Computed values

Crystal & Space group & System & Functional & Remark & Sc 2p ΔBE (initial state, defective minus perfect crystal, 2-atom average at 2.8 Å from the defect center) [eV] & Sc 2p ΔBE (initial state, defective minus perfect crystal, 2-atom average at 4.2 Å from the defect center) [eV] & Initial-state ΔBE(Sc 2p) vs. defect-free crystal (single atom at r = 4.8 Å from defect center) [eV] \\
\hline
cubic Sc2O3 & Ia-3 & Zr on Sc's site next to a vacancy of Sc, charge -2, on the Sc site with 6 O at 2.12 Å and the Sc site with 6 O at 2.08 to 2.16 Å & DFT (r2SCAN) & such values missed their lab check, which had only other elements & -0.65 & -0.77 & -0.78 \\